Calculated properties

| compound | case | method | remark | distance between the attacked and leaving S atoms [Å] | d(S–O) between the attacked atom and the O from the molecule [Å] | d(O_molecule–H_transferred) [Å] | distance between the leaving S and the transferred H [Å] |
|---|---|---|---|---|---|---|---|
| a-GeS2 | reaction S-S + H2O → S-OH + H-S of one molecule with one S-S bond, at one 2.06 Å bond picked for a low transition state, with the attacked S bonded to 1 S and 1 Ge, and the leaving S to 1 S and 1 Ge at an angle of 106° to the bond, in the product | r2SCAN+rVV10 | a learned potential made the glass | 2.89 | 1.66 | 4.70 | 1.35 |